Calculated properties

gas-phase dissociative electron attachment e⁻ + 4-ClC6H4NH2 → C6H5ClN (SMILES [NH]c1ccc(Cl)cc1) + H⁻, parent molecule: 4-chloroaniline by ωB97M-V//ωB97X-D3(BJ) (remark: not checked against measurements) → thermochemical threshold at 0 K 3.11 eV
bixbyite O3Y2, Cl dopant on an O site by r²SCAN with HSE06 band edges (remark: a further charge may be stable; this method missed its lab check) → maximum stable charge state, q_max 1 e, lowest stable charge state 0.00 e
substrate-free Hf0.5Zr0.5O2 film 16 cation layers thick, cut parallel to the (011) plane of the monoclinic P21/c crystal, alternating Hf/Zr atomic layers, clean surfaces by r²SCAN+rVV10 (remark: not checked against measurements) → mean cation q_Bader (cation layer 7 from the higher-E_vac face) 2.66 e, mean cation q_Bader (cation layer 8 from the higher-E_vac face) 2.66 e, mean cation q_Bader (cation layer 9 from the higher-E_vac face) 2.66 e, mean cation q_Bader (cation layer 10 from the higher-E_vac face) 2.66 e, mean cation q_Bader (cation layer 11 from the higher-E_vac face) 2.66 e, mean cation q_Bader (cation layer 12 from the higher-E_vac face) 2.66 e
Al–O bond rupture upon HF2⁻ attack on the Al-silicate model compound Al(OH)2(H2O)-OSi(OH)3 in aqueous media, plus 3 explicit H2O, etchant conc. 1 M, route beginning with attachment of the incoming group to the metal by DLPNO-CCSD(T)/CBS//B3LYP-D4 plus ωB97M-V/SMD solvation (remark: this method missed its lab check; includes the metal's uptake of water; the metal may hold too few waters; forms with a further bridge, which can be much lower, were left out) → relative Gibbs energy of the pre-reactive complex (25 °C, separated reactants as zero) -1.9 kJ/mol, ΔG at 25 °C from the separated reactants to the first transition state (Al–F bond formation with hydrogen transfer) 11.8 kJ/mol, relative free energy ΔG of IM1 at 25 °C (bond still intact, new ligand other than water at the metal centre, separated reactants taken as zero) -46.5 kJ/mol, ΔG(separated reactants → transition state 2) for forming the Al–F bond at 25 °C -21.8 kJ/mol, G_rel of intermediate 2 after coordination of a new non-water ligand to the metal and before bond cleavage (25 °C, reference: separated reactants) -89.0 kJ/mol, Gibbs energy ΔG of transition state 3 (involving 3 hydrogen transfers) at 25 °C referenced to the reactants at infinite separation -19.2 kJ/mol